## amorphous Ga-Zn-O with Ga:Zn = 5:1, O atom (bonded to 2 Ga and 1 Zn; 3.01 Å from the defect) at an O vacancy (charge 0; the missing O was bonded to 3 Ga; nearest metals Ga at 1.5 Å, Ga at 1.6 Å, Ga at 2.1 Å, Ga at 3.6 Å and Ga at 3.7 Å)
HSE06 on r2SCAN geometries results
remark: such values missed their lab check; a learned potential made the glass
electric quadrupole coupling constant C_Q of the O-17 nucleus: 5.73 MHz

## hydroxylated monoclinic HfO2 (-111) carrying terminal OH at 2.3 nm⁻² and bridging OH at 2.3 nm⁻², ordered monolayer of the silanetriol C18H40O3Si (O-H* + R-Si(OH)3 → O-Si(OH)2R* + H2O, R = octadecyl)
r2SCAN+rVV10 on rev-vdW-DF2 geometries results
remark: this kind of calculation missed its lab check; the silanes aren't cross-linked; at one density or more, protons moved, so the layer isn't quite the equation's product; at one density or more, includes a rearrangement of the surface
surface density that minimises the energy per molecule, of the two values 2.29 and 4.58: 2.29 molecules/nm²